Computed values

Task: estimate the HSE06+D3 result for monoclinic Ga3TeSeS (Cm).
Answer: V/N 26.5 Å3/atom

Q: What does LDA give for the (11-20) facet of trigonal Cd2HgSSe2 (P3m1) (8.5 Å thick film)?
A: The valence band maximum below the vacuum level is 5.69 eV.

Task: estimate the r2SCAN+D3(BJ) result for neutral V(Te) (site 2 of 3) in trigonal Pt5S4Se3Te3 (P3m1) (45 atoms per supercell) (remark: doubtful: the average over energy may be far from the value at the Fermi level itself, and can even change the other way).
Answer: average DOS within approximately ±0.4 eV of the Fermi level 0.275 states/eV per atom

Q: What does r2SCAN give for monoclinic InTaO4 (C2/m)?
A: The formation enthalpy is -2.58 eV atom⁻¹.

Q: What does AM05 give for orthorhombic Hf6In5Sb (Cmmm) (remark: doubtful: it includes the strain energy of another functional's geometry)?
A: The formation enthalpy is -0.21 eV atom⁻¹.

Q: What does PET-OMat-S (machine-learned potential) give for tetragonal Ta4Ir5Zn (P4/mmm)?
A: The V/N is 15.8 Å3/atom.

Task: estimate the MACE-MPA-0 (machine-learned potential) result for trigonal LiTiTe2 (P-3m1).
Answer: formation enthalpy -0.85 eV atom⁻¹

Q: What does vdW-DF3-opt2 give for a (11-20)-oriented film of PtPd2Te6 (thickness ≈ 10 Å, indexed as {10-10} in the underlying hexagonal cell)?
A: The E_vac − EF is 5.08 eV.

Task: estimate the PBEsol result for cubic Ra2CaSeO6 (Fm-3m).
Answer: lowest Γ-point phonon frequency excluding acoustic modes (imaginary reported as negative) 96.30 cm^-1, orientationally averaged electronic relative permittivity εr,∞ 4.305, long-wavelength index of refraction (isotropic average) 2.075 and signed birefringence (nε − nω) 0.000

Task: estimate the r2SCAN result for the (11-20) facet of rhombohedral BeHgZn2S4 (R3m) (7.5 Å thick film).
Answer: electron affinity χ 3.95 eV

Q: What does BEEF-vdW give for the (110) surface of Ta3Mn (P4/mmm) (8.8 Å film)?
A: The E_vac − EF is 4.74 eV.

Task: estimate the PBEsol result for the (010) facet of monoclinic FeCr2S4 (C2/m) (6.2 Å thick film) (remark: doubtful).
Answer: E_surf 1.02 J/m²

Q: What does PET-MAD-S 1.6 (machine-learned potential) give for orthorhombic NbPb2 (Fddd)?
A: The V/N is 24.2 Å3/atom.

Task: estimate the HSE06 result for the (11-20) facet of rhombohedral CoCuO3 (R-3) (9.7 Å thick film) (remark: doubtful).
Answer: theoretical energy gap 0.77 eV

Task: estimate the WC result for hexagonal Zr6VSb2 (P-62m) (remark: doubtful: it includes the strain energy of another functional's geometry).
Answer: formation enthalpy -0.45 eV atom⁻¹

Task: estimate the BEEF-vdW result for the (10-10) surface of Hf2RuAl3 (P63/mmc) (4.5 Å film).
Answer: E_vac − EF 3.84 eV